Compound	System	Functional	Remark	Result
α-cristobalite SiO2(101) with 4.9 Si-H per nm²	reaction Si-H* + aniline → Si-NHPh* + H2, 1.63 nm² cell	rev-vdW-DF2//r2SCAN+rVV10	r2SCAN+rVV10 missed its lab check on barriers	E_TS − E_IS, with the adsorbed state as initial state (IS) 1.89 eV; E_TS relative to the separated reactants 1.47 eV
Si(111) with one H on each top Si atom	etch step (*Si)SiCl3 + HCl(g) → *SiH + SiCl4(g) (HCl breaking the last Si-Si back bond), periodic surface cell, 1.15 nm² in area	HSE06-D3(BJ)//r2SCAN+rVV10	r2SCAN+rVV10 missed its lab check on barriers	forward activation barrier starting from the adsorbed reactant 2.25 eV; transition state energy with respect to the separated reactants 2.02 eV; backward barrier from the adsorbed product state 2.50 eV; overall activation barrier including product desorption (maximum energy increase from any state to a subsequent one) 2.25 eV